Calculated properties

## F-doped amorphous In-Zn-O (one F_O, In:Zn = 1:2), O site originally coordinated by two Zn (2.02, 2.04 Å) and two In (2.09, 2.16 Å), Fermi level at the CBM, relative to ½F₂ and ½O₂
hybrid DFT (HSE06) results
remark: a learned potential made the glass; not checked against measurements; one site in one model
E_form, charge state +1: -1.49 eV

## CCHC/Ni(111) adsorption system
RPBE//rev-vdW-DF2 results
remark: the same calculation in rev-vdW-DF2 missed its lab check
ΔEf [CH₄(g)/H₂(g) reference]: 5.37 eV

## TaH2Cp2 adsorbed on Si-terminated TaSi2(10-12)
rev-vdW-DF2 results
remark: this method missed its lab check
formation energy referenced to solid Ta and gas-phase CH₄ and H₂: 8.92 eV

## SiH₃/C54-TiSi₂(111) (Si-terminated, Si precoverage 15.4 nm⁻²), supercell area of 1.36 nm²
r2SCAN+rVV10//rev-vdW-DF2 results
remark: the same calculation in rev-vdW-DF2 missed its lab check on clean surfaces; the surface itself rearranges; the layer rearranges into a lower form than its reference; the layer is metastable
ΔEf [SiH₄(g)/H₂(g) reference]: -1.00 eV
change in E_ads with respect to the pristine surface (positive = less strongly bound): -0.57 eV

## nitrogen substituting for oxygen in amorphous indium gallium zinc oxide (In:Ga:Zn = 2:1:1), O site originally coordinated by two Zn (1.92, 2.02 Å) and two In (2.09, 2.15 Å), Fermi level at the CBM, relative to ½N₂ and ½O₂
hybrid DFT (HSE06) results
remark: a learned potential made the glass; not checked against measurements, and a related check on crystals missed; one site in one model
E_form, charge state +1: 5.41 eV
E_form, charge state -1: 3.71 eV

## CNH/Ru(0001) adsorption system
RPBE//rev-vdW-DF2 results
remark: the same calculation in rev-vdW-DF2 missed its lab check
formation energy taking CH₄(g), NH₃(g) and H₂(g) as reference states: 1.98 eV

## Cu(CH3N(CH3)CH2CH(CH2)O) adsorbed on Al-terminated θ-CuAl2(001)
RPBE//rev-vdW-DF2 results
remark: the same calculation in rev-vdW-DF2 missed its lab check
E_form (ref. Cu(s), CH₄(g), H₂O(g), NH₃(g), H₂(g)): 5.18 eV

## W adatom on W(111) (bcc), unreconstructed surface, larger 135-site supercell
DFT-PBEsol results
remark: not checked against measurements; this ideal face wouldn't be stable in equilibrium
E^f with respect to bulk: 0.26 eV

## chain-C6 adsorbed on Si-terminated CoSi2(111), chain-C6: a chain of bare carbon atoms
r2SCAN+rVV10//rev-vdW-DF2 results
remark: the same calculation in rev-vdW-DF2 missed its lab check; the surface itself rearranges
ΔEf [CH₄(g)/H₂(g) reference]: 12.68 eV

## atomic H adsorbed on Ir(211)
RPBE//rev-vdW-DF2 results
remark: the same calculation in rev-vdW-DF2 missed its lab check
reaction energy of formation from gaseous H₂: -0.65 eV

## fluorine interstitial (F_i) in a-In-Ga-Zn-O with In:Ga:Zn = 1:3:6, fluoride bridging three Zn atoms when the charge is -1, Zn–F bonds 2.06 Å, 2.09 Å and 2.23 Å long, EF at the conduction band bottom, F chemical potential taken from ½F₂
HISS results
remark: a learned potential made the glass; not checked against measurements; one site in one model
E_form, charge state -1: -4.26 eV

## CH₂NH₂ on Co/Si-terminated CoSi(100)
r2SCAN+rVV10//rev-vdW-DF2 results
remark: the same calculation in rev-vdW-DF2 missed its lab check; the slab's lower magnetic state isn't used
formation energy taking CH₄(g), NH₃(g) and H₂(g) as reference states: 0.19 eV

## oxygen vacancy in low-density amorphous InGaZnO₄ (5.53 g/cm³), average over 3 sites with 3 In + 1 Ga around the O site, EF at the CBM, relative to ½O₂
hybrid DFT (HSE06) results
remark: a learned potential made the glass; not checked against measurements; some of its traps are shallow in r2SCAN, and may ionise in a larger cell
E_form, charge state 0: 3.02 eV

## Si interstitial near the SiO₂/Si₃N₄ interface, 6.6 Å into the amorphous Si3N4 from interface 2, bonded to 4 N at charge +4, bonded to 1 H + 2 N + 1 Si at charge -2, Fermi level at the VBM of amorphous Si3N4, against Si
hybrid DFT (HSE06) results
remark: one site in one model; includes a wider rearrangement of the stack; the defect moves or rebonds away from this site; not converged with the cell's size; not checked against measurements
E_form(q = +4): -5.41 eV
E_form(q = -2): 6.81 eV

## CH₂C(C)O/Mo(321) adsorption system
optB88-vdW//rev-vdW-DF2 results
remark: the same calculation in rev-vdW-DF2 missed its lab check
formation energy taking CH₄(g), H₂O(g) and H₂(g) as reference states: 1.69 eV

## OC(O)C(O)O/Cu(111) adsorption system
rev-vdW-DF2 results
remark: this method missed its lab check
formation energy taking H₂O(g), CH₄(g) and H₂(g) as reference states: 4.55 eV

## CH₃C(O)CHC(CH₂)O/Co(0001) adsorption system
r2SCAN+rVV10//rev-vdW-DF2 results
remark: the same calculation in rev-vdW-DF2 missed its lab check
formation energy taking CH₄(g), H₂O(g) and H₂(g) as reference states: 4.95 eV

## [Al(N(CH₃)₂)3Br] adsorbed on the Al₃Sc(111) slab with both Al and Sc in its terminating layer
rev-vdW-DF2 results
remark: this method missed its lab check
E_form (ref. Al(s), HBr(g), CH₄(g), NH₃(g), H₂(g)): 1.20 eV

## near-interface interstitial H atom in the Al₂O₃-on-GaN(0001) stack, 3.7 Å into the amorphous Al2O3 from interface 1, the Ga face, (0001), of GaN against Al2O3, bonded to 1 O at charge +1, bonded to 2 Al at charge -1, Fermi level at the VBM of GaN, against H2 molecules
hybrid DFT (HSE06) results
remark: one site in one model; its depth differs with its charge; not checked against measurements
E_form(q = +1): -2.19 eV

## Ti(NH)Br on N/Ti-terminated TiN(100)
optB88-vdW//rev-vdW-DF2 results
remark: the same calculation in rev-vdW-DF2 missed its lab check
energy of formation from Ti(s), HBr(g), NH₃(g) and H₂(g): -2.77 eV

## atomic H adsorbed on Ni/Si-terminated NiSi(111) precovered with 1.9 acac per nm², 1.54 nm² cell, acac: acetylacetonate
optB88-vdW//rev-vdW-DF2 results
remark: the same calculation in rev-vdW-DF2 missed its lab check on clean surfaces
reaction energy of formation from gaseous H₂: -0.59 eV

## fluorine substituting for oxygen in amorphous indium gallium zinc oxide (In:Ga:Zn = 4:1:1), O site, pre-defect bonds to In of 2.07/2.10/2.23 Å, EF = EC, vs. ½F₂ and ½O₂
HSE06 (relaxed in HSE06) results
remark: a learned potential made the glass; not checked against measurements; one site in one model
E_form, charge state +1: -1.70 eV

## CoH(PF₂) on Al/Co-terminated CoAl(110)
optB88-vdW//rev-vdW-DF2 results
remark: the same calculation in rev-vdW-DF2 missed its lab check; some starts fell apart, so it may be short-lived
energy of formation from Co(s), HF(g), PH₃(g) and H₂(g): -2.06 eV

## Mo(CH3C(CH2)(CH3)N)((CH3)3CN) adsorbed on Si-terminated hexagonal MoSi2(10-11)
optB88-vdW//rev-vdW-DF2 results
remark: the same calculation in rev-vdW-DF2 missed its lab check
energy of formation from Mo(s), CH₄(g), NH₃(g) and H₂(g): 4.26 eV

## CH₃CCHCCH₂ on Al/Ir-terminated IrAl(110)
optB88-vdW//rev-vdW-DF2 results
remark: the same calculation in rev-vdW-DF2 missed its lab check
ΔEf [CH₄(g)/H₂(g) reference]: 4.85 eV

## cyclo[CH(SiH₂)CHCHCHCH] adsorbate on the Si-terminated (110) surface of Mo₅Si₃
r2SCAN+rVV10//rev-vdW-DF2 results
remark: the same calculation in rev-vdW-DF2 missed its lab check
formation energy taking SiH₄(g), CH₄(g) and H₂(g) as reference states: 4.54 eV

## interstitial F in amorphous In-Ga-Zn oxide (In:Ga:Zn = 2:3:1), mean over sites, Fermi level at the conduction band minimum, against ½F2
hybrid DFT (HSE06) results
remark: a learned potential made the glass; not checked against measurements
E_form, charge state -1: -3.16 eV

## CH₃CC on CsCl-type RuSi(110) terminated by both Ru and Si
r2SCAN+rVV10//rev-vdW-DF2 results
remark: the same calculation in rev-vdW-DF2 missed its lab check
ΔEf [CH₄(g)/H₂(g) reference]: 3.91 eV

## AlCpI adsorbed on Al-terminated Al3Ta(110)
rev-vdW-DF2 results
remark: this method missed its lab check
energy of formation from Al(s), CH₄(g), HI(g) and H₂(g): 3.33 eV

## H_O (one H on an O site) in amorphous In-Ga-Zn oxide with In:Ga:Zn = 1:1:4, mean over sites, EF = E_CBM, vs. ½O₂ and ½H₂
DD-PBE0 results
remark: a learned potential made the glass; not checked against measurements
E_form, charge state +1: 3.57 eV

## Rh(C2H4)2Cp adsorbed on Rh(111) precovered with 1.9 (Cp) per nm², supercell area of 1.57 nm²
optB88-vdW//rev-vdW-DF2 results
remark: the same calculation in rev-vdW-DF2 missed its lab check on clean surfaces
formation energy (against Rh(C2H4)2Cp(g)): -1.04 eV
change in E_ads with respect to the pristine surface (positive = less strongly bound): 0.34 eV

## fluorine interstitial (F_i) in a-In-Ga-Zn-O with In:Ga:Zn = 1:3:2, site where it relaxes to a fluoride ion in charge state -1, d(F–Zn) = 2.07, 2.24 Å, d(F–Ga) = 2.09 Å, EF = E_CBM, μ_F = ½E(F₂)
HISS results
remark: a learned potential made the glass; not checked against measurements; one site in one model
E_form, charge state -1: -4.24 eV